Calculated properties

rev-vdW-DF2 run on reaction MoH2(Cp)* → MoH(Cp)* + H* on Mo(321) finished: molybdenum-hydrogen distance in the activated complex (bond being broken) = 3.14 Å, magnitude of the TS imaginary frequency with the slab atoms held fixed = 646 cm-1, net QTAIM charge on the adsorbate in the transition state = -1.71 e, zero-point energy correction to the forward activation energy = -0.04 eV